{"compound": "Hf₇TaC₆N₂", "space_group": "No. 8", "system": "neutral Ta on the Hf site (Ta_Hf) (site 6 of 7), pure-element reservoirs, 48-atom supercell", "method": "HSE06", "remark": "doubtful: it includes the strain energy of another functional's geometry", "formation energy [eV]": 0.7}
{"compound": "YSc5InN7", "space_group": "Cm", "system": "neutral N vacancy (site 7 of 7), 28-atom cell, from the pure elements", "method": "HSE06", "remark": "doubtful: it includes the strain energy of another functional's geometry", "formation energy [eV]": 4.1}
{"compound": "Mg₄Rh₂Ag₃", "space_group": "No. 164", "system": "neutral Mg on the Rh site (Mg_Rh), pure-element reservoirs, 36-atom supercell", "method": "PBEsol", "formation energy [eV]": 1.0}
{"compound": "SrPdZnGe2", "space_group": "I-4m2", "system": "neutral He interstitial, 25-atom cell, from the pure elements", "method": "r2SCAN", "formation energy [eV]": 1.7}
{"compound": "NbPdGe", "space_group": "No. 189", "system": "neutral Nb on the Ge site (Nb_Ge) (next to 3 Nb and 6 Pd), pure-element reservoirs, 27-atom supercell", "method": "PBEsol", "formation energy [eV]": 2.5}
{"compound": "TiPtS₄", "space_group": "No. 164", "system": "neutral Ti on the Pt site (Ti_Pt), pure-element reservoirs, 36-atom supercell", "method": "PET-MAD-S 1.6+D3(BJ) (machine-learned potential)", "formation energy [eV]": -2.4}
{"compound": "Y₈CuTe₄Se₃", "space_group": "No. 166", "system": "neutral Te vacancy defect (Vac_Te) (site 2 of 2), pure-element reservoirs, 32-atom supercell", "method": "TM", "remark": "doubtful: it includes the strain energy of another functional's geometry", "formation energy [eV]": 3.7}
{"compound": "CsB₃H₈", "space_group": "No. 63", "system": "neutral B vacancy defect (Vac_B) (5-fold site), pure-element reservoirs, 72-atom supercell", "method": "MS0", "remark": "doubtful: it includes the strain energy of another functional's geometry", "formation energy [eV]": 2.5}
{"compound": "ordered Hg₀.₅Zn₀.₅S₀.₇₅Se₀.₂₅", "space_group": "No. 8", "system": "neutral native S interstitial (Sᵢ), pure-element reservoirs, 32-atom supercell", "method": "PET-MAD-S 1.6 (machine-learned potential)", "formation energy [eV]": 1.5}
{"compound": "Ga₄Al₃As₇", "space_group": "No. 5", "system": "neutral Al vacancy defect (Vac_Al) (site 1 of 2), pure-element reservoirs, 28-atom supercell", "method": "PBEsol", "formation energy [eV]": 3.7}
{"compound": "Ca₃PtZn₈", "space_group": "No. 166", "system": "neutral Ca vacancy defect (Vac_Ca) (20-fold site), pure-element reservoirs, 48-atom supercell", "method": "r2SCAN", "formation energy [eV]": 2.3}
{"compound": "Zr₄RhGa", "space_group": "No. 97", "system": "neutral Rh on the Zr site (Rh_Zr), pure-element reservoirs, 24-atom supercell", "method": "r2SCAN", "formation energy [eV]": -0.1}
{"compound": "SnGe4S2Se3", "space_group": "R3m", "system": "neutral Ge vacancy (site 2 of 4), 40-atom cell, from the pure elements", "method": "LDA", "formation energy [eV]": 0.5}
{"compound": "La₄Cu₂O", "space_group": "No. 139", "system": "neutral O vacancy defect (Vac_O), pure-element reservoirs, 35-atom supercell", "method": "r2SCAN", "formation energy [eV]": 6.8}
{"compound": "In₆NPAs₄", "space_group": "No. 6", "system": "neutral In vacancy defect (Vac_In) (site 1 of 6), pure-element reservoirs, 24-atom supercell", "method": "r2SCAN", "formation energy [eV]": 3.7}
{"compound": "Nb₄MoGe₃", "space_group": "No. 15", "system": "neutral Ge on the Mo site (Ge_Mo), pure-element reservoirs, 32-atom supercell", "method": "PET-OMat-S (machine-learned potential)", "formation energy [eV]": 1.2}